{"compound": "cerium nickel germanide CeNiGe3", "space_group": "Fmm2, orthorhombic", "method": "HSE06", "calculated band gap [eV]": 0.00, "measured": "CeNiGe3 (Cmmm): band gap 0 eV (a metal, no gap)"}
{"compound": "ordered Ba0.5Ca0.5Se", "space_group": "P63/mmc, hexagonal", "method": "N12", "calculated band gap [eV]": 1.75}
{"compound": "ruthenium germanide Ru5Ge", "space_group": "P2/m, monoclinic", "system": "[010] axis strained by +2%, remaining dimensions unchanged", "method": "HSE06", "calculated band gap [eV]": 0.00}
{"compound": "Bi2O2Se (bismuth oxyselenide)", "space_group": "I4/mmm, tetragonal", "system": "+3% isotropic strain within the (100) plane", "method": "PBEsol", "calculated band gap [eV]": 0.17}
{"compound": "zirconium aluminum carbide Zr2AlC", "space_group": "P63/mmc, hexagonal", "system": "with the lattice vectors of Ta2AlC", "method": "HSE06", "calculated band gap [eV]": 0.00}
{"compound": "strontium magnesium antimonide Sr2MgSb2", "space_group": "Cmc21, orthorhombic", "system": "-0.8% strain applied along the [001] axis", "method": "DD-r2SCANH", "calculated band gap [eV]": 1.72}
{"compound": "Ti-Ta-Zr-Al compound TiTaZrAl5", "space_group": "P4/mmm, tetragonal", "method": "HSE06", "calculated band gap [eV]": 0.00}
{"compound": "zirconium tungsten sulfide Zr2WS6", "space_group": "C2/m, monoclinic", "method": "LDA", "calculated band gap [eV]": 0.00}
{"compound": "ZrPtSn", "space_group": "F-43m", "system": "+1.5% uniaxial strain along [001]", "method": "DSH", "calculated band gap [eV]": 1.02}
{"compound": "Ga4InN2As3", "space_group": "R3m, rhombohedral", "system": "pressure: 3 GPa", "method": "PBEsol", "calculated band gap [eV]": 0.00}
{"compound": "Li-Ga compound Li2Ga", "space_group": "Cmcm, orthorhombic", "system": "-1% strain applied along the [010] axis", "method": "HSE06", "calculated band gap [eV]": 0.00}
{"compound": "ordered Sn0.5Ge2.5Pb", "space_group": "Cmm2, orthorhombic", "method": "HSE06", "calculated band gap [eV]": 0.00}